V2FeCo in P4/mmm was studied in r2SCAN meta-GGA, where its reflectance at 450 nm equals 59 %, its reflectance at 550 nm equals 55 %, its reflectance at 633 nm equals 54 % and its reflectance at 650 nm equals 54 %.

Pb$_{4}$ZrSb$_{3}$O$_{13}$ in R3m, #160 was studied in r2SCAN meta-GGA, where its unscreened Drude plasma energy equals 2.33 eV, its lowest volume plasmon energy E$_{p}$ equals 1.00 eV, its photon-energy span of the clear window above the plasmon equals 2.48 eV, its percentage of solar radiation absorbed by an opaque slab equals 80 %, its visible light transmittance of a 10 nm film equals 91 % and its hyperbolic bandwidth equals 0.00 eV.

Within r2SCAN meta-GGA, Ti$_{4}$Nb$_{2}$C$_{3}$P$_{3}$ in C2/c, #15 is found to have a density of electronic states at ε$_{F}$ of 0.31 per eV per atom.

YIrIn5 in P4/mmm was studied in r2SCAN meta-GGA, where its DOS(E$_{F}$) (with SOC) equals 0.30 per eV per atom.